Task: estimate the PBEsol result for Al3InP2AsSb in P1.
Answer: formation enthalpy -0.34 eV per atom

Q: What does LDA give for GaAl2P2Sb in Imm2?
A: The formation enthalpy is -0.36 eV per atom.

Q: What does rev-vdW-DF2 give for La2Co4B2SiGe in Amm2 (remark: doubtful: it includes the strain energy of another functional's geometry)?
A: The formation enthalpy is -0.54 eV per atom.

Task: estimate the r2SCAN result for Zr3NbPd2 in P4/mmm.
Answer: formation enthalpy -0.40 eV per atom

Task: estimate the r2SCAN result for vacancy-ordered double perovskite Cs2PbCl6 in Fm-3m.
Answer: formation enthalpy -1.60 eV per atom

Q: What does PET-OMat-S (machine-learned potential) give for Ni2PtAu9 in C2/m?
A: The formation enthalpy is 0.05 eV per atom.

Q: What does PBEsol give for TiPt4Al intermetallic in Cmmm?
A: The formation enthalpy is -0.81 eV per atom.

Task: estimate the PBEsol result for gold tin antimonide (AuSnSb) in F-43m.
Answer: formation enthalpy -0.07 eV per atom

Q: What does LDA give for CaYCuSe3 in Cmcm (remark: doubtful: it includes the strain energy of another functional's geometry)?
A: The formation enthalpy is -1.54 eV per atom.

Q: What does LDA give for Pb2SiC3 in P3m1?
A: The formation enthalpy is 1.13 eV per atom.

Task: estimate the SevenNet-0 (machine-learned potential) result for SrCaAu2Sn2 in P-3m1.
Answer: formation enthalpy -0.73 eV per atom

Task: estimate the PBEsol result for NbSi3CGe3 in Amm2.
Answer: formation enthalpy 0.20 eV per atom

Task: estimate the r2SCAN result for TaMnIrNi intermetallic in Pmmm.
Answer: formation enthalpy -0.42 eV per atom

Q: What does PBEsol give for lithium lanthanum tantalum oxide (LiLa2TaO6) in P2_1/c?
A: The formation enthalpy is -3.19 eV per atom.

Task: estimate the MACE-MPA-0 (machine-learned potential) result for VAl2W3 intermetallic in P4/mmm.
Answer: formation enthalpy 0.09 eV per atom

Task: estimate the HSE06 result for tantalum tungsten silicide (TaWSi2) in Amm2.
Answer: formation enthalpy -0.21 eV per atom

Task: estimate the PET-OMat-S (machine-learned potential) result for BeZnSi2Sb2P2 in C2.
Answer: formation enthalpy -0.07 eV per atom

Task: estimate the PBEsol result for NiPt2Pd intermetallic in P4/mmm.
Answer: formation enthalpy -0.07 eV per atom

Q: What does HSE06 give for cesium sodium hydride (Cs2Na3H5) in C2/m?
A: The formation enthalpy is -0.18 eV per atom.

Q: What does PBEsol give for TiIrPtNi intermetallic in Pmmm?
A: The formation enthalpy is -0.72 eV per atom.

Task: estimate the r2SCAN result for BaSrCu4 intermetallic in P6/mmm.
Answer: formation enthalpy -0.01 eV per atom

Q: What does PET-OMat-S+D3(BJ) (machine-learned potential) give for strontium magnesium phosphide (SrMg5P4) in P-3m1?
A: The formation enthalpy is -0.83 eV per atom.

Q: What does r2SCAN-L give for HfZn3 intermetallic in Pm-3m (remark: doubtful: it includes the strain energy of another functional's geometry)?
A: The formation enthalpy is -0.19 eV per atom.

Task: estimate the r2SCAN result for potassium gold selenide (KAuSe) in Cmcm.
Answer: formation enthalpy -0.85 eV per atom